DFT results

* the reaction Mo((CH3)3CN)2(N(CH3)2)2* → Mo((CH3)3CN)2(CH3NCH2)(N(CH3)2)* + H* on Mo(321) precovered with 7.8 H per nm², 1.67 nm² cell: harmonic transition-state theory on optB88-vdW//rev-vdW-DF2 (remark: the same calculation in rev-vdW-DF2 missed its lab check on clean surfaces' barriers; may be too fast, as any rise to the separated fragments isn't counted) log10(k_1/s⁻¹), forward step, T = 200 °C 5.8, log10(k_1/s⁻¹), forward step, T = 300 °C 7.1, log10(k_1/s⁻¹), forward step, T = 400 °C 8.1, decadic logarithm of the reactive sticking coefficient at 300 °C in the absence of blocking by the layer 0.0
* decomposition of adsorbed SiCl3CH3 to adsorbed CH3 and adsorbed SiCl3 on Co/Si-terminated CoSi2(110): harmonic transition-state theory on rev-vdW-DF2 (remark: this method missed its lab check on barriers; a lower path, on which other bonds change too, may exist) log10(k_1/s⁻¹), forward step, T = 200 °C -5.0, log10(k_1/s⁻¹), forward step, T = 300 °C -2.1, log10(k_1/s⁻¹), forward step, T = 400 °C 0.0, log10 of the backward rate constant in site⁻¹ s⁻¹ at 300 °C and unit coverages -5.7, log10 of the reactive uptake coefficient per gas-surface collision at T = 300 °C -14.4
* IrCl(CO)3* + Si* → Ir(CO)3* + SiCl* on Ir(111) (7.8 Si/nm² precoverage), supercell area of 1.03 nm²: harmonic transition-state theory on RPBE//rev-vdW-DF2 (remark: a bond is so stretched that an adsorbate may be little more than its pieces; it may split as it lands; the barrier may be far too high, as the path may not begin at the reactant's lowest pose; only an estimate, as no saddle converged; may be too fast, as any rise to the separated fragments isn't counted) log10(k_f/s⁻¹) at 200 °C, per site at unit coverages 3.2, log10(k_f/s⁻¹) at 300 °C, per site at unit coverages 4.8, log10(k_f/s⁻¹) at 400 °C, per site at unit coverages 6.0
* reaction Hf(NH3)CpCl2* → HfCpCl2* + NH3* on Hf/N-terminated HfN(100): harmonic transition-state theory on r2SCAN+rVV10//rev-vdW-DF2 (remark: the same calculation in rev-vdW-DF2 missed its lab check on barriers) log10(k_1/s⁻¹), forward step, T = 200 °C 12.0, log10(k_1/s⁻¹), forward step, T = 300 °C 12.3, log10(k_1/s⁻¹), forward step, T = 400 °C 12.4, log10 of the backward rate constant in site⁻¹ s⁻¹ at 300 °C and unit coverages 4.4